r2SCAN+rVV10 run on clean (111) facet of Cu, reaction [C2H3O2]* + Hf(OiPr)4 → OiPr* + [C2H3O2]Hf(OiPr)3* (Hf(OiPr)4 = tetraisopropoxohafnium) at a full inhibitor layer of acetic acid (bound by AcOH → C2H3O2* + ½ H2; 6.7 per nm²), surface cell area 1.48 nm² finished: Bader charge of the reacting Cu atom at the transition state = 0.33 e, Bader charge of the reacting Hf atom at the transition state = 2.66 e